{"compound": "LiLaAmSbO6", "space_group": "P-1, triclinic", "method": "r2SCAN", "per-atom electron population of the occupied La(5d) states": 1.1, "VBM-referenced center of mass of the occupied La 5d partial DOS [eV]": -3.99, "per-atom electron population of the occupied La(4f) states": 0.2, "VBM-referenced center of mass of the occupied La 4f partial DOS [eV]": -3.11, "per-atom electron population of the occupied Am(6d) states": 1.1, "VBM-referenced center of mass of the occupied Am 6d partial DOS [eV]": -4.09}
{"compound": "Ti3MnGa2C2", "space_group": "P3m1, trigonal", "method": "r2SCAN", "per-atom electron population of the occupied Ti(3d) states": 2.8, "E_F-referenced center of mass of the occupied Ti 3d partial DOS [eV]": -2.40, "per-atom electron population of the occupied Mn(3d) states": 5.6, "E_F-referenced center of mass of the occupied Mn 3d partial DOS [eV]": -3.00, "per-atom electron population of the occupied Ga(4s) states": 1.2, "E_F-referenced center of mass of the occupied Ga 4s partial DOS [eV]": -6.08}
{"compound": "AgGa3Al4", "space_group": "Imm2, orthorhombic", "method": "r2SCAN", "per-atom electron population of the occupied Ag(4d) states": 9.7, "E_F-referenced center of mass of the occupied Ag 4d partial DOS [eV]": -5.76, "per-atom electron population of the occupied Ga(4s) states": 1.2, "E_F-referenced center of mass of the occupied Ga 4s partial DOS [eV]": -5.74, "per-atom electron population of the occupied Ga(4p) states": 2.1, "E_F-referenced center of mass of the occupied Ga 4p partial DOS [eV]": -3.71}
{"compound": "Sr3YFe2O9", "space_group": "P-3m1, trigonal", "method": "r2SCAN+U", "per-atom electron population of the occupied Y(4d) states": 1.4, "E_F-referenced center of mass of the occupied Y 4d partial DOS [eV]": -3.11, "per-atom electron population of the occupied Fe(3d) states": 5.6, "E_F-referenced center of mass of the occupied Fe 3d partial DOS [eV]": -5.91, "per-atom electron population of the occupied O(2p) states": 5.0, "E_F-referenced center of mass of the occupied O 2p partial DOS [eV]": -2.42}
{"compound": "Hf4NiN2", "space_group": "Cmcm, orthorhombic", "method": "r2SCAN", "per-atom electron population of the occupied Hf(5d) states": 2.8, "E_F-referenced center of mass of the occupied Hf 5d partial DOS [eV]": -2.83, "per-atom electron population of the occupied Ni(3d) states": 8.7, "E_F-referenced center of mass of the occupied Ni 3d partial DOS [eV]": -2.58, "per-atom electron population of the occupied N(2p) states": 4.1, "E_F-referenced center of mass of the occupied N 2p partial DOS [eV]": -5.32}
{"compound": "C18H14OS2", "space_group": "P-1, triclinic", "method": "r2SCAN+rVV10", "per-atom electron population of the occupied S(3p) states": 3.7, "VBM-referenced center of mass of the occupied S 3p partial DOS [eV]": -3.72}
{"compound": "C10H11BrN3O3Re", "space_group": "P-1", "method": "r2SCAN+rVV10", "per-atom electron population of the occupied Re(5d) states": 5.8, "VBM-referenced center of mass of the occupied Re 5d partial DOS [eV]": -2.42, "per-atom electron population of the occupied C(2p) states": 2.6, "VBM-referenced center of mass of the occupied C 2p partial DOS [eV]": -5.25, "per-atom electron population of the occupied O(2p) states": 4.5, "VBM-referenced center of mass of the occupied O 2p partial DOS [eV]": -5.87}
{"compound": "KAcSnBr6", "space_group": "P4_2nm, tetragonal", "method": "r2SCAN+rVV10", "per-atom electron population of the occupied K(3p) states": 6.0, "VBM-referenced center of mass of the occupied K 3p partial DOS [eV]": -12.32, "per-atom electron population of the occupied Ac(6d) states": 1.6, "per-atom electron population of the occupied Ac(5f) states": 0.4, "VBM-referenced center of mass of the occupied Ac 5f partial DOS [eV]": -1.58, "per-atom electron population of the occupied Sn(5s) states": 2.0}
{"compound": "KCaCrBr6", "space_group": "P-31c, trigonal", "method": "r2SCAN+U+rVV10", "per-atom electron population of the occupied K(3p) states": 6.0, "VBM-referenced center of mass of the occupied K 3p partial DOS [eV]": -11.81, "per-atom electron population of the occupied Cr(3d) states": 4.5, "VBM-referenced center of mass of the occupied Cr 3d partial DOS [eV]": -1.96, "per-atom electron population of the occupied Br(4p) states": 5.6, "VBM-referenced center of mass of the occupied Br 4p partial DOS [eV]": -1.31}
{"compound": "CuPdRhSe4", "space_group": "Imma, orthorhombic", "method": "r2SCAN", "per-atom electron population of the occupied Cu(3d) states": 9.7, "E_F-referenced center of mass of the occupied Cu 3d partial DOS [eV]": -2.47, "per-atom electron population of the occupied Pd(4d) states": 8.7, "E_F-referenced center of mass of the occupied Pd 4d partial DOS [eV]": -4.00, "per-atom electron population of the occupied Rh(4d) states": 7.9, "E_F-referenced center of mass of the occupied Rh 4d partial DOS [eV]": -2.71}
{"compound": "YZnSi", "space_group": "P6_3/mmc, hexagonal", "method": "r2SCAN", "per-atom electron population of the occupied Y(4d) states": 2.3, "E_F-referenced center of mass of the occupied Y 4d partial DOS [eV]": -2.22, "per-atom electron population of the occupied Zn(3d) states": 9.9, "E_F-referenced center of mass of the occupied Zn 3d partial DOS [eV]": -7.78, "per-atom electron population of the occupied Si(3p) states": 3.6, "E_F-referenced center of mass of the occupied Si 3p partial DOS [eV]": -2.82}
{"compound": "LiMgIn2Br5", "space_group": "Cmc21", "method": "r2SCAN+rVV10", "per-atom electron population of the occupied In(5s) states": 1.9, "VBM-referenced center of mass of the occupied In 5s partial DOS [eV]": -2.75, "per-atom electron population of the occupied In(5p) states": 0.9, "per-atom electron population of the occupied Br(4p) states": 5.6, "VBM-referenced center of mass of the occupied Br 4p partial DOS [eV]": -3.04}
{"compound": "beta-Bi2Ti4O11", "method": "r2SCAN", "per-atom electron population of the occupied Bi(6s) states": 1.8, "VBM-referenced center of mass of the occupied Bi 6s partial DOS [eV]": -8.30, "per-atom electron population of the occupied Bi(6p) states": 1.3, "VBM-referenced center of mass of the occupied Bi 6p partial DOS [eV]": -3.46, "per-atom electron population of the occupied Ti(3d) states": 1.9, "VBM-referenced center of mass of the occupied Ti 3d partial DOS [eV]": -3.45}
{"compound": "ErH2Cl", "space_group": "P-3m1", "method": "r2SCAN+rVV10", "per-atom electron population of the occupied Er(5d) states": 1.9, "per-atom electron population of the occupied H(1s) states": 1.2, "VBM-referenced center of mass of the occupied H 1s partial DOS [eV]": -4.35, "per-atom electron population of the occupied Cl(3p) states": 5.3, "VBM-referenced center of mass of the occupied Cl 3p partial DOS [eV]": -4.48}
{"compound": "Ba2CuZnO2Se2", "space_group": "P3m1", "method": "r2SCAN", "per-atom electron population of the occupied Ba(5p) states": 5.8, "E_F-referenced center of mass of the occupied Ba 5p partial DOS [eV]": -11.39, "per-atom electron population of the occupied Cu(3d) states": 9.5, "E_F-referenced center of mass of the occupied Cu 3d partial DOS [eV]": -2.35, "per-atom electron population of the occupied Zn(3d) states": 10, "E_F-referenced center of mass of the occupied Zn 3d partial DOS [eV]": -6.13}
{"compound": "K2SiCl6", "space_group": "Fm-3m, cubic", "method": "r2SCAN+rVV10", "per-atom electron population of the occupied K(3p) states": 6.0, "VBM-referenced center of mass of the occupied K 3p partial DOS [eV]": -11.59, "per-atom electron population of the occupied Si(3p) states": 2.0, "per-atom electron population of the occupied Cl(3p) states": 5.5, "VBM-referenced center of mass of the occupied Cl 3p partial DOS [eV]": -1.80}
{"compound": "RbPu2F8", "space_group": "C2/m", "method": "r2SCAN+U", "per-atom electron population of the occupied F(2p) states": 5.5, "E_F-referenced center of mass of the occupied F 2p partial DOS [eV]": -5.18}
{"compound": "ScPdCuAl", "space_group": "F-43m, cubic", "method": "r2SCAN", "per-atom electron population of the occupied Al(3p) states": 2.7, "E_F-referenced center of mass of the occupied Al 3p partial DOS [eV]": -2.97}
{"compound": "Sc4Co2In5", "space_group": "P2/m, monoclinic", "method": "r2SCAN", "per-atom electron population of the occupied In(5p) states": 2.3, "E_F-referenced center of mass of the occupied In 5p partial DOS [eV]": -2.68}
{"compound": "AgN3O4", "space_group": "Pbca, orthorhombic", "method": "r2SCAN", "per-atom electron population of the occupied Ag(4d) states": 9.9, "VBM-referenced center of mass of the occupied Ag 4d partial DOS [eV]": -1.20, "per-atom electron population of the occupied N(2p) states": 2.2, "VBM-referenced center of mass of the occupied N 2p partial DOS [eV]": -6.39, "per-atom electron population of the occupied O(2p) states": 4.4, "VBM-referenced center of mass of the occupied O 2p partial DOS [eV]": -4.02}
{"compound": "Li2MnI5", "space_group": "Cm, monoclinic", "method": "r2SCAN+U+rVV10", "per-atom electron population of the occupied Mn(3d) states": 5.3, "VBM-referenced center of mass of the occupied Mn 3d partial DOS [eV]": -4.08, "per-atom electron population of the occupied I(5p) states": 5.5, "VBM-referenced center of mass of the occupied I 5p partial DOS [eV]": -1.62}
{"compound": "La3Ru4Sn13", "space_group": "Pm-3n", "method": "r2SCAN", "per-atom electron population of the occupied La(5d) states": 2.2, "E_F-referenced center of mass of the occupied La 5d partial DOS [eV]": -2.60, "per-atom electron population of the occupied La(4f) states": 0.2, "E_F-referenced center of mass of the occupied La 4f partial DOS [eV]": -1.49, "per-atom electron population of the occupied Ru(4d) states": 7.6, "E_F-referenced center of mass of the occupied Ru 4d partial DOS [eV]": -2.07}
{"compound": "PbPaVO5", "space_group": "C2/c, monoclinic", "method": "r2SCAN", "per-atom electron population of the occupied Pa(5f) states": 1.5, "VBM-referenced center of mass of the occupied Pa 5f partial DOS [eV]": -4.48, "per-atom electron population of the occupied V(3d) states": 3.2, "VBM-referenced center of mass of the occupied V 3d partial DOS [eV]": -2.87, "per-atom electron population of the occupied O(2p) states": 4.8, "VBM-referenced center of mass of the occupied O 2p partial DOS [eV]": -4.87}
{"compound": "La2Rh6GeB", "space_group": "Pmmn", "method": "r2SCAN", "per-atom electron population of the occupied Ge(4s) states": 1.3, "E_F-referenced center of mass of the occupied Ge 4s partial DOS [eV]": -9.62, "per-atom electron population of the occupied Ge(4p) states": 2.8, "E_F-referenced center of mass of the occupied Ge 4p partial DOS [eV]": -3.70, "per-atom electron population of the occupied B(2p) states": 2.3, "E_F-referenced center of mass of the occupied B 2p partial DOS [eV]": -4.43}